[PBEsol on r2SCAN geometries] OsAl (space group Pm-3m, no. 221), silver diffusion via vacancies, substitutional on the Al site, paired with V_Al (remark: not checked against measurements; an upper bound; activation energies built on it missed their lab check): 3D migration barrier = 3.22 eV, energy of the highest solute–vacancy exchange transition state above the lowest-energy solute–vacancy pair = 0.93 eV
[DFT-r2SCAN] in-plane migration of the substitutional S plus Ir-site vacancy pair along the Σ3 (112)[1-10] symmetric tilt boundary of IrAl with the CsCl structure (remark: not checked against measurements; a lower path may exist): migration energy barrier in the [1-10] direction = 4.05 eV